PBEsol on HSE06 geometries run on 4H-SiC in P63mc, Ta on Si's site, 4H polytype, charge 0, spin 1/2, on the quasi-cubic site of Si, about C1 symmetry, nucleus: Si with 4 C at 1.86 to 1.91 Å, 3.04 Å from the atom with the most spin (remark: not fully relaxed; the isotropic part lacks core polarization) finished: A_iso(²⁹Si) = -76.8 MHz, anisotropic ²⁹Si hyperfine constant b (A∥ = a + 2b) = -1.17 MHz
DFT-HSE06 run on diamond cubic Si in Fd-3m, Pt on Si's site next to S on Si's site, charge 0, spin 1, about C3v symmetry, nucleus: Si with 4 Si at 2.36 Å, 5.94 Å from the atom with the most spin, mean of 6 alike (remark: the ground state is unsure; sensitive to the k-mesh; rough, as it's sensitive to the k-mesh; the isotropic part lacks core polarization) finished: A_iso(²⁹Si) = -18.5 MHz, anisotropic ²⁹Si hyperfine constant b (A∥ = a + 2b) = -2.16 MHz